Calculated properties

RPBE gives O vacancy in the vicinity of the a-InGaZnO4/a-Al2O3 interface (0.4 Å into the amorphous Al2O3 from interface 2, total charge 0, reaction: the O vacancy + H2 → 2 H on its cations) (remark: one path at one site in one model; the H2 is bound to the site; not checked against measurements) a saddle-point energy relative to the neutral site and H2 at infinite separation of 1.92 eV and a final-state energy on the reaction path, measured from the unreacted neutral site and isolated H2 of 0.83 eV.
r²SCAN predicts that a regular Ga-O bond near the interface of amorphous Al2O3 on β-Ga2O3(-201) (1.8 Å into the β-Ga2O3 from interface 1, total charge 0, reaction: Ga-O + H2 → Ga-H + H-O) (remark: one path at one site in one model; an end point may not be fully relaxed; not checked against measurements) has a saddle-point energy relative to the neutral site and H2 at infinite separation of 3.32 eV.
r²SCAN gives regular Ga–O bond near the interface between amorphous InGa3Zn2O8 and amorphous HfO2 on top of it (1.6 Å into the amorphous InGa3Zn2O8 from interface 2, total charge 0, reaction: among the atoms of Ga-O + H2, a step that breaks Ga-O, In-O, In-O, Hf-O, Hf-H and H-H and forms In-H, O-Hf and O-H) (remark: one path at one site in one model; a more direct path may be much lower; not checked against measurements) a saddle-point energy relative to the neutral site and H2 at infinite separation of 2.03 eV.
r2SCAN+rVV10 gives a pristine Al–O bond near the a-Al2O3/bixbyite In2O3(001) interface (2.0 Å into the amorphous Al2O3 from interface 2, total charge 0, reaction: Al-O + H2 → Al-H + H-O) (remark: one path at one site in one model; may include a change elsewhere in the stack; an end point may not be fully relaxed; not checked against measurements) a saddle-point energy relative to the neutral site and H2 at infinite separation of 2.32 eV and a final-state energy on the reaction path, measured from the unreacted neutral site and isolated H2 of 1.76 eV.
r2SCAN+rVV10 predicts that an O vacancy near the interface of amorphous HfO2 on amorphous Al2O3 (0.1 Å into the amorphous Al2O3 from interface 1, total charge 0, reaction: the O vacancy + H2 → 2 H on its cations) (remark: one path at one site in one model; more than one step, with one saddle converged; a lower spin state wasn't relaxed; not checked against measurements) has a saddle-point energy relative to the neutral site and H2 at infinite separation of 0.53 eV.
r2SCAN+rVV10 gives a regular Si-Si bond near the interface of SiO2 on Si(001) (0.2 Å into the amorphous SiO2 from interface 2, total charge 0, reaction: Si-Si + H2 → Si-H + H-Si) (remark: one path at one site in one model; a route with other bond changes is lower; not checked against measurements) a saddle-point energy relative to the neutral site and H2 at infinite separation of 2.61 eV.
HSE gives O vacancy in the vicinity of the a-In2O3/a-HfO2 interface (6.5 Å into the amorphous In2O3 from interface 1, total charge 0, reaction: the O vacancy + H2 → 2 H on its cations) (remark: one path at one site in one model; an end point may not be fully relaxed; more than one step, with one saddle converged; not checked against measurements) a saddle-point energy relative to the neutral site and H2 at infinite separation of 1.29 eV.
r2SCAN+rVV10 predicts that regular Hf–O bond near the interface between amorphous InGaZnO4 and amorphous HfO2 on top of it (1.5 Å into the amorphous HfO2 from interface 2, total charge 0, reaction: Hf-O + H2 → Hf-H + H-O) (remark: one path at one site in one model; more than one step, with one saddle converged; not checked against measurements) has a saddle-point energy relative to the neutral site and H2 at infinite separation of 2.17 eV.
HSE predicts that a regular Si-O bond near the interface of SiO2 on Si0.5Ge0.5(001) strained to Si (0.6 Å into the Si0.5Ge0.5 from interface 1, total charge 0, reaction: Si-O + H2 → Si-H + H-O) (remark: one path at one site in one model; not checked against measurements) has a saddle-point energy relative to the neutral site and H2 at infinite separation of 2.56 eV and a final-state energy on the reaction path, measured from the unreacted neutral site and isolated H2 of 1.81 eV.
r2SCAN+rVV10 predicts that a regular Al-O bond near the interface of Al2O3 on cation-terminated In0.5Ga0.5As(001) (1.3 Å into the amorphous Al2O3 from interface 1, the upper cation-terminated (001) face of In0.5Ga0.5As against Al2O3, total charge 0, reaction: among the atoms of Al-O + H2, a step that breaks Ga-O, O-Al, O-Al and H-H and forms Ga-H, In-O and O-H) (remark: one path at one site in one model; a more direct path may be much lower; not checked against measurements) has a saddle-point energy relative to the neutral site and H2 at infinite separation of 2.15 eV.
HISS gives a regular Si-N bond near the interface of nitrided SiO2 on the polar faces of 4H-SiC (0.3 Å into the amorphous SiO2 from interface 1, the Si face, (0001), of 4H-SiC against nitrided SiO2, total charge 0, reaction: Si-N + H2 → Si-H + H-N) (remark: one path at one site in one model; more than one step, with one saddle converged; not checked against measurements) a saddle-point energy relative to the neutral site and H2 at infinite separation of 2.59 eV.
r²SCAN gives an O vacancy near the interface of Al2O3 on Ge(001) (0.4 Å into the amorphous Al2O3 from interface 1, the upper (001) face of Ge against Al2O3, total charge 0, reaction: among the atoms of the O vacancy + H2, a step that breaks Ge-H, Ge-H and Al-O and forms Ge-H, Ge-H, Ge-O, O-Al, Al-O and Al-H) (remark: one path at one site in one model; a more direct path may be much lower; not checked against measurements) a saddle-point energy relative to the neutral site and H2 at infinite separation of 1.68 eV.
HISS predicts that O vacancy in the vicinity of the a-SiO2/a-HfO2 interface (2.0 Å into the amorphous HfO2 from interface 1, total charge 0, reaction: among the atoms of the O vacancy + H2, a step that breaks Hf-H, Hf-O, Hf-H, Hf-O, Hf-O and Hf-H and forms Hf-O, Hf-H, Hf-O, Hf-O, Hf-O, Hf-O, Hf-H, Hf-H and O-Si) (remark: one path at one site in one model; a more direct path may be much lower; may include a change elsewhere in the stack; not checked against measurements) has a saddle-point energy relative to the neutral site and H2 at infinite separation of -0.39 eV.
RPBE gives O vacancy in the vicinity of the a-In3GaZn2O8/a-Al2O3 interface (0.6 Å into the amorphous In3GaZn2O8 from interface 2, total charge 0, reaction: the O vacancy + H2 → 2 H on its cations) (remark: one path at one site in one model; more than one step, with one saddle converged; a lower spin state wasn't relaxed; not checked against measurements) a saddle-point energy relative to the neutral site and H2 at infinite separation of 1.43 eV.
HISS predicts that an O vacancy near the interface of amorphous SiO2 on amorphous InGaZnO4 (model 2) (6.4 Å into the amorphous InGaZnO4 from interface 2, total charge 0, reaction: the O vacancy + H2 → 2 H on its cations) (remark: one path at one site in one model; an end point may not be fully relaxed; more than one step, with one saddle converged; not checked against measurements) has a saddle-point energy relative to the neutral site and H2 at infinite separation of 1.44 eV.
HISS gives O vacancy in the vicinity of the a-InGaZn4O7/a-Al2O3 interface (2.6 Å into the amorphous InGaZn4O7 from interface 2, total charge 0, reaction: the O vacancy + H2 → 2 H on its cations) (remark: one path at one site in one model; not checked against measurements) a saddle-point energy relative to the neutral site and H2 at infinite separation of 1.76 eV and a final-state energy on the reaction path, measured from the unreacted neutral site and isolated H2 of 0.21 eV.